We ran r2SCAN shifted to the HSE06 gap on rhombohedral CdUO4 and found that its ordinary refractive index at 589 nm is 2.51 and its refractive index along the c axis at 589 nm is 2.48. We ran r2SCAN+rVV10 shifted to the HSE06 gap on C17H14AgClN2O5 in P21/m and found that its principal refractive index at 589 nm (50° from a) is 1.58, its refractive index along the b axis at 589 nm is 1.75 and its n (λ = 589 nm, E at 38° to c) is 2.54.